DFT results

Crystal, Space group, System, Method, Remark, ΔE_sub [eV]
α-quartz SiO2, P3_121, "Ga-on-Si substitution, 1 in 9", MACE-MPA-0 (machine-learned potential), -, 4.9
orthorhombic BaZnOS, Cmcm, "Sr-on-Ba substitution, 1 in 8", r²SCAN, -, 0.2
trigonal WMoSe2Te2, P3m1, "Sb-on-W substitution, 1 in 4", SevenNet-l3i5 (machine-learned potential), doubtful: it includes the strain energy of another functional's geometry, 2.3
Cd2AsP3, C2, "In substituting for Cd, 1 in 8", LDA, doubtful: it includes the strain energy of another functional's geometry, 0.3
hexagonal TaMoS4, P-6m2, "Ga-on-Mo substitution, 1 in 4", PBE+D3(BJ), -, 4.4
monoclinic InGaAl4N6, Cm, "O-on-N substitution (site 1 of 6), 1 in 24", r²SCAN, -, -0.5
sinoite (Si2N2O), -, "Se-on-N substitution, 1 in 12", PBE, doubtful, 5.8
monoclinic Ba2GeSe2Te2, P2_1/m, "I-on-Te substitution (site 2 of 2), 1 in 8", PBEsol, -, -0.6
tetragonal BaPtSi3, I4mm, "Fe-on-Pt substitution, 1 in 5", PBEsol, -, 1.9
trigonal SiC, P3m1, "P-on-C substitution (site 2 of 5), 1 in 20", PET-OMAD-S+D3(BJ) (machine-learned potential), -, 1.7
monoclinic Si5C3, Pm, "Bi-on-Si substitution (site 4 of 5), 1 in 20", WC, doubtful: it includes the strain energy of another functional's geometry, 3.6
orthorhombic Al4P3As, Amm2, "Hg-on-Al substitution (next to 4 P), under -1.2% of biaxial strain in the (001) plane, 1 in 16", PBEsol, doubtful: it includes the strain energy of another functional's geometry, 2.1
monoclinic Ga4Al2As5N, Pm, "Sn-on-Ga substitution (site 2 of 4), 1 in 8", PET-MAD-S 1.6 (machine-learned potential), -, 1.1
orthorhombic Sc2GaN3, Cmc2_1, "Mg-on-Sc substitution, 1 in 12", PBEsol, -, 3.2
trigonal Hf3ZrSe8, P-3m1, "P-on-Se substitution (site 3 of 4), 1 in 24", PBE+D3(BJ), -, 1.8
pyrite-type ZnSe2, Pa-3, "As-on-Se substitution, 1 in 16", PBE+D3(BJ), doubtful: it includes the strain energy of another functional's geometry, 0.8
monoclinic Be2Si2As3P, Pm, "Ga-on-Si substitution (next to 2 As and 2 P), 1 in 8", PBE, doubtful: it includes the strain energy of another functional's geometry, -0.4
Zr3CN, R-3, "Sc substituting for Zr, 1 in 18", r²SCAN, -, 0.3
orthorhombic Ti2SiGe, Pmmm, "Ga-on-Si substitution, 1 in 8", LDA, doubtful: it includes the strain energy of another functional's geometry, 0.1
rhombohedral GeSi7, R3, "Al-on-Si substitution (site 1 of 3), under -1.5% of biaxial strain in the (0001) plane ({111} on the underlying cubic axes), 1 in 28", PBEsol, -, 0.2
rhombohedral Sn2SeS3, R-3m, "Te-on-S substitution, 1 in 12", PBE, -, 0.6
cubic Ge3N4, I-43d, "Al-on-Ge substitution, 1 in 12", PBE, -, -1.5
trigonal HfZrSe2Te2, P3m1, "I-on-Se substitution (next to 3 Hf), 1 in 8", r²SCAN, doubtful: it includes the strain energy of another functional's geometry, 0.8
montroydite (HgO), Pnma, "N-on-O substitution, 1 in 16", PBE+D3(BJ), -, 3.5
monoclinic LiInBr2I2, P2/m, "Zn-on-In substitution, 1 in 4", PBE+D3(BJ), -, 1.5
α-ThSi2-type LaSi2, I41/amd, "In substituting for Si, 1 in 20", PBEsol, -, 0.7
trigonal In2Ga2Se3Te, P3m1, "Cl-on-Se substitution (site 3 of 3), 1 in 12", PBE+D3(BJ), doubtful, 0.3
cubic MoCoSi, F-43m, "vanadium-on-Mo substitution, 1 in 8", PBEsol, -, -1.1
HfTa2C3, P-3m1, "N substituting for C (next to 3 Hf and 3 Ta), 1 in 12", PBEsol, -, -1.5
PbSnSTe, R3m, "Ag substituting for Pb, 1 in 7", LDA, doubtful: it includes the strain energy of another functional's geometry, 1.1
rhombohedral CaCl2, R-3m, "Se-on-Cl substitution, 1 in 32", LDA, doubtful: it includes the strain energy of another functional's geometry, 3.7
monoclinic Ga3Nb3N8, Pm, "Zn-on-Ga substitution (site 2 of 3), 1 in 6", PW91, doubtful: it includes the strain energy of another functional's geometry, 1.9